Simulation summary

[revPBE] Ag3In3Bi2 [Pm, monoclinic], biaxial ε∥ = -1%, (001) plane: electronic density of states near the Fermi level (within about 0.2 eV) = 0.383 states/eV per atom
[HSE06@PBE] CdInGaSe4 [I-4, tetragonal], biaxial ε∥ = -4.5%, (110) plane: calculated energy gap = 1.72 eV
[PBEsol] ordered Sn0.4375Si0.5625 [P3m1, trigonal] (remark: doubtful: it includes the strain energy of another functional's geometry): enthalpy of formation = 0.19 eV atom⁻¹
[r²SCAN] ordered W0.75Mo0.25O2 [P-6m2, hexagonal] (remark: doubtful: it includes the strain energy of another functional's geometry): enthalpy of formation = -2.05 eV atom⁻¹